Simulation summary

RPBE gives near-interface trivalent silicon (two Si back bonds, one O back bond), HfO2/SiO2 bilayer on Si(001) (0.6 Å into the Si from interface 1, the upper (001) face of Si against SiO2, total charge 0, reaction: Si• + HCl → Si-Cl + H) (remark: one path at one site in one model; not checked against measurements) a ΔE(∞), reactants and products each at infinite separation of 1.28 eV.